First-principles data

SiGe (F-43m) with Be on 6.25% of the Si sites (1.5×10²¹ cm⁻³), ordered alloy, periodic array of neutral dopants, at the undoped r2SCAN lattice, no spin-orbit coupling / LAK on r2SCAN geometries (remark: the same calculation in HSE06 missed its lab check) / calculated change in the band gap (undoped host with as many holes in jellium) 0.059 eV / optical effective mass (undoped host with as many holes in jellium) 0.410 m_e / unscreened plasma energy (undoped host with as many holes in jellium) 3.14 eV
α-quartz silica, S_{O}–Mg_{Si} complex, charge -1, spin 1/2, about C1 symmetry, nucleus: Mg with 3 O at 1.83 to 1.89 Å and 1 S at 2.53 Å, part of the defect, 2.53 Å from the atom with the most spin / HSE06 hybrid DFT (remark: the isotropic part lacks core polarization) / isotropic ²⁵Mg hyperfine coupling a 1.28 MHz / axial ²⁵Mg hyperfine coupling b (A∥ = a + 2b) -0.11 MHz
amorphous In-Zn-O with In:Zn = 1:2, Zn atom (neighbours O at 1.90, 1.91 and 1.96 Å; H at 1.71 Å; nearest metal Zn at 2.88 Å; 1.71 Å from the defect) at an O vacancy holding one H (charge -1; as H on metal; the missing O was bonded to 3 In and 2 Zn; nearest metals In at 1.8 Å, Zn at 2.1 Å, In at 2.3 Å, In at 2.8 Å and Zn at 2.9 Å) / HSE06 ΔSCF on r2SCAN geometries (remark: not checked against measurements; a learned potential made the glass; it may ionize in a larger cell; metals trap two of the electrons, and in HSE06 such forms are almost never as stable as charge +1; without the cell's charged background, about 0.2 eV higher per unit of positive charge) / core-level Zn 2p binding-energy shift (relative to its element's mean in the defect-free film) 0.27 eV
Si2N2O (space group Cmc21), C on N's site next to C on N's site, charge -1, spin 1/2, about C1 symmetry / r2SCAN on HSE06 geometries / net spin on all the C atoms 0.84 electrons / net spin on all the N atoms 0.06 electrons / net spin on all the O atoms 0.05 electrons / net spin on all the Si atoms 0.05 electrons
AlCl3(ads) → AlCl2(ads) + Cl(ads) on RuAl(100) (Al termination, F precoverage 13.0 nm⁻²), 1.07 nm² cell / harmonic transition-state theory on rev-vdW-DF2 (remark: this method missed its lab check on clean surfaces' barriers; the barrier may be too high, as the path starts above the reactants' lowest state; the saddle has no imaginary mode on a rigid slab; the surface itself rearranges; the layer rearranges into a higher form than its reference, and a lower one may exist; any barrier to entering the layer is left out; may be too fast, as any rise to the separated fragments isn't counted) / log10 of the reaction probability per collision from the gas (300 °C, if the layer doesn't block it) 0.0
an O vacancy holding one H in amorphous In-Ga oxide (In:Ga = 2:1), mean over sites / r2SCAN meta-GGA (remark: a learned potential made the glass; not checked against measurements; leaves out levels buried in the valence band, so may be too shallow; some of its traps are shallow in r2SCAN, and may ionise in a larger cell) / filled Kohn-Sham defect level relative to the conduction band minimum (charge -1) -0.18 eV
orthorhombic (Pca2_1) Hf0.5Zr0.5O2(001) ferroelectric capacitor with N-terminated TiN(111) electrodes at zero bias, 8 cation planes thick, ordered alloy, rock-salt TiN strained to fit the film, abrupt single-domain model, polarization counted from cubic fluorite, with 1/2 O removed for each outermost cation at its top interface, polarized away from the top interface, planes counted from the interface that the polarization points away from / r2SCAN+rVV10 (remark: not checked against measurements) / mean cation Bader charge in cation plane 7 2.67 e / mean cation Bader charge in cation plane 8 2.60 e
wet-etch step in which HF and H3O⁺ in water jointly break the In-O bond of the In2O3 cluster model In(OH)2(H2O)-OIn(OH)2(H2O), 3 further explicit waters, etchant at 1 mol/L, its parts already together, a path on which the metal first binds the new group / r2SCAN-D4/SMD//B3LYP-D4 (remark: this method missed its lab check; includes the metal's uptake of water; the metal may hold too few waters; forms with a further bridge, which can be much lower, were left out) / Gibbs energy of the first transition state relative to the separated reactants (In-F forms, 25 °C) -105.8 kJ/mol / Gibbs energy of the second transition state relative to the separated reactants (2 H transfers, 25 °C) -109.6 kJ/mol / Gibbs energy of the second intermediate relative to the separated reactants (with the bond whole and a new group other than water on the metal, 25 °C) -110.6 kJ/mol / Gibbs energy of the third transition state relative to the separated reactants (In-O breaks, 25 °C) -105.9 kJ/mol / Gibbs energy of the product complex relative to the separated reactants (25 °C) -126.6 kJ/mol
initially bare Rh(100), after adsorbing 13.9 Cl per nm², removal of one surface atom as RhCl3(g), 1.15 nm² cell / rev-vdW-DF2//r2SCAN+rVV10 (remark: not checked against measurements; a rebuilt layer, which a real surface needn't reach; an upper bound; its electronic state is in doubt; r2SCAN+rVV10's magnetism here may be an artefact) / removal energy (at the easiest site found, with any ligands taken from the surface) 3.10 eV
GaEt3 adsorbed on Si(110), with one H on each top Si atom, coverage 0.80 per nm², intact / RPBE-D3//r2SCAN+rVV10 (remark: not checked against measurements) / adsorption energy (negative if bound) -0.54 eV
beta-silicon nitride (space group P6_3/m, No. 176), Mg_{Si}–Al_{Si} complex, in its lowest form at each charge / HSE06 hybrid DFT (remark: the pair may not be bound; the supercell may bias an open shell's anisotropy; not checked against measurements) / lowest principal value of the elastic dipole (positive if it expands the crystal) (charge -2, Fermi level at the valence band top) 18.2 eV / middle principal value of the elastic dipole (positive if it expands the crystal) (charge -2, Fermi level at the valence band top) 26.0 eV / highest principal value of the elastic dipole (positive if it expands the crystal) (charge -2, Fermi level at the valence band top) 26.9 eV
theta-alumina (space group C2/m, No. 12), Mg_{Al}–Hf_{Al} complex, charge -1, spin 1/2, on the Al site with 6 O at a mean 1.93 Å and the Al site with 6 O at a mean 1.93 Å, about C1 symmetry, nucleus: Al with 6 O at 1.80 to 1.98 Å, 3.06 Å from the atom with the most spin / PBEsol on HSE06 geometries / quadrupole coupling eQVzz/h of ²⁷Al -4.38 MHz / net spin on the atom (in its Voronoi cell) 0.012 electrons